Q: What does DFT (r2SCAN) give for Mg incorporated on the In sublattice in LaPd9In2 in P4/mmm, no. 123 (on 1 of 4 sublattice sites)?
A: The substitution energy E_sub is 0.11 eV.

Q: What does r2SCAN+D3(BJ) give for Ca incorporated on the Mg sublattice in MgZn2O3 in C2221, no. 20 (on 1 of 8 sublattice sites)?
A: The substitution energy E_sub is -0.07 eV.

Q: What does SevenNet-l3i5 (machine-learned potential) give for Mo incorporated on the Ta sublattice in Ti5Ta in P-62m, no. 189 (on 1 of 6 sublattice sites)?
A: The substitution energy E_sub is -0.63 eV.

Q: What does hybrid DFT (HSE06) give for Co substituting for Ag in AgNiTe2 in R-3m (1 in 7)?
A: The substitution energy E_sub is 0.11 eV.

Q: What does DFT (r2SCAN) give for Zr incorporated on the Ag sublattice in chalcopyrite silver indium sulfide in I-42d, no. 122 (on 1 of 10 sublattice sites)?
A: The substitution energy E_sub is -0.03 eV.

Task: estimate the DFT (PBEsol) result for Se substituting for S in La3Bi2S in P-3m1 (1 in 4).
Answer: substitution energy E_sub 0.26 eV

Q: What does DFT (LDA) give for Hf incorporated on the Sc sublattice in Sc2ZnAl3 in R-3m, no. 166 (on 1 of 8 sublattice sites) (remark: doubtful: it includes the strain energy of another functional's geometry)?
A: The substitution energy E_sub is 0.23 eV.

Q: What does DFT (r2SCAN) give for Mo incorporated on the Si sublattice in BaSiP2O8 in C2/m, no. 12 (on 1 of 4 sublattice sites)?
A: The substitution energy E_sub is 3.27 eV.

Task: estimate the BEEF-vdW result for Pb incorporated on the Sn sublattice (3-fold site) in tritin tetroxide (Sn3O4) in P21/c, no. 14 (on 1 of 12 sublattice sites) (remark: doubtful: it includes the strain energy of another functional's geometry).
Answer: substitution energy E_sub 0.34 eV

Task: estimate the DFT (LDA) result for I incorporated on the S sublattice (site 2 of 2) in ordered Mg0.5Zn0.5S in Pna21, no. 33 (on 1 of 16 sublattice sites) (remark: doubtful: it includes the strain energy of another functional's geometry).
Answer: substitution energy E_sub 2.68 eV

Q: What does hybrid DFT (HSE06) give for Ni incorporated on the Au sublattice (next to 10 Ag and 2 Au) in Au3Ag7 in P-1, no. 2 (on 1 of 9 sublattice sites)?
A: The substitution energy E_sub is 1.04 eV.

Task: estimate the BEEF-vdW result for Ga incorporated on the Cu sublattice in infinite-layer CaCuO2 (on 1 of 8 sublattice sites).
Answer: substitution energy E_sub -1.79 eV

Task: estimate the r2SCAN+D3(BJ) result for Bi substituting for Ge in GeS2 in P42/nmc (1 in 8).
Answer: substitution energy E_sub 1.70 eV

Task: estimate the DFT (PBEsol) result for Bi incorporated on the As sublattice in Co3AsO8 in R-3m, no. 166 (on 1 of 4 sublattice sites).
Answer: substitution energy E_sub 2.04 eV

Task: estimate the WC result for In substituting for Ge in Hf2PdGe2 in P4/mbm (1 in 12) (remark: doubtful: it includes the strain energy of another functional's geometry).
Answer: substitution energy E_sub 1.59 eV

Task: estimate the optB88-vdW result for Te incorporated on the Se sublattice (site 2 of 3) in Ba2GeSe4 in P21/m, no. 11 (on 1 of 16 sublattice sites) (remark: doubtful: it includes the strain energy of another functional's geometry).
Answer: substitution energy E_sub 0.60 eV